{"compound": "hydroxylated α-cristobalite SiO₂(101) (single silanols, 4.9 OH/nm²)", "system": "reaction O-AlEt(OH)* + H2O → O-Al(OH)2* + C2H6 (co-reactant's ligand exchange; following O-H* + AlEt3 → O-AlEt2* + C2H6 and then O-AlEt2* + H2O → O-AlEt(OH)* + C2H6; the grafted Al is bonded to one O and one OH of the surface), 1.63 nm² cell", "method": "r²SCAN+rVV10", "highest occupied level of the slab (after the step, with any gaseous product gone, relative to vacuum) [eV]": -7.74, "lowest unoccupied level of the slab (after the step, with any gaseous product gone, relative to vacuum) [eV]": -1.39, "change in the cell's outward dipole (after the step, with any gaseous product gone, from the surface before the step) [e Å]": 0.19}
{"compound": "Si(100)-(2×1) surface with one NH₂ and one H per dimer (all NH₂ on the same side of the dimer row)", "system": "etch step (*Si)2(*SiH)Si(NH2) + H2O(g) + H2O(g) → (*Si)2Si(NH2)(OH) + *SiH2 + H2O(g) (H2O breaking the Si-Si dimer bond, with a second H2O as the proton's relay), 1.18 nm² cell", "method": "r²SCAN+rVV10", "remark": "its k-points omit Γ, so the gap may be too wide", "highest occupied level of the slab (before the step, relative to vacuum) [eV]": -4.54, "lowest unoccupied level of the slab (before the step, relative to vacuum) [eV]": -3.02, "highest occupied level of the slab (after the step, with any gaseous product gone, relative to vacuum) [eV]": -4.46, "lowest unoccupied level of the slab (after the step, with any gaseous product gone, relative to vacuum) [eV]": -2.89}